Computed values

Q: What does GGA-PBEsol give for Mg₅HfAl₂B₄ [P6̄m2, No. 187]?
A: The magnetic moment is 0.0 μB per atom.

Task: estimate the r2SCAN, from the optical spectrum result for CaY₃Pd₄ [Im3̄m, No. 229].
Answer: ωp,intra 5.98 eV

Q: What does r2SCAN+U give for Na₂ZnNi₃O₈ [C2/m, No. 12]?
A: The density is 4.46 g/cc and the energy above the convex hull of competing phases is 62 meV/atom.

Q: What does PBE0 give for LuAl(BO₃)₂ [R3̄, No. 148]?
A: The mean atomic volume is 10 Å3/atom.

Task: estimate the time-dependent LDA result for RhIr₂ [I4/mmm, No. 139].
Answer: energy of the dominant peak in the electron energy-loss spectrum from time-dependent DFT 32.8 eV

Task: estimate the G0W0@r2SCAN result for cubic perovskite CsSrF₃.
Answer: minimum direct G0W0 band gap (r2SCAN starting point) 10.53 eV and G₀W₀/r²SCAN gap difference Eg(direct) − Eg(fundamental) 0.03 eV

Task: estimate the r2SCAN with independent particles and G0W0's gap, at long wavelengths result for Sr₂La₃N₃H₄ [I4/mmm, No. 139].
Answer: IPA birefringence Δn(0) in the static limit 0.096 and n(0) (IPA) 2.60

Task: estimate the r2SCAN+rVV10 result for TlRe3Se4Cl2 [P-1].
Answer: density 8.09 g/cc, energy above the convex hull of competing phases -2 meV/atom and cohesive energy 4.70 eV/atom

Task: estimate the GGA-PBEsol result for V₂C [Pnnm, No. 58].
Answer: electrical resistivity of a square nanowire 8 nm wide at 300 K 46.9 μΩ-cm

Q: What does r2SCAN+rVV10 give for NaNbTe₂ [P6₃/mmc, No. 194]?
A: The computed Kane parameter Ep for the transition across the lowest direct bandgap is 1.85 eV.

Q: What does r2SCAN+rVV10 give for VO₂(OH) [Cc, No. 9]?
A: The computed E_gap is 1.4 eV.

Task: estimate the GGA-PBEsol result for BaZn2Si2 [I4/mmm].
Answer: formation energy per atom -0.4 eV/atom